DFT results

Calculations on the reactant complex of the gas-phase ligand exchange Cu(acac)2 + Al(C2H5)3 → Cu(C2H5)(acac) + Al(C2H5)2(acac) (doublet; acac: acetylacetonate) with ωB97X-D3(BJ) yield a Al-O distance (bond that the reaction forms) of 1.95 Å and a Al-O Mayer bond order (bond that the reaction forms) of 0.39.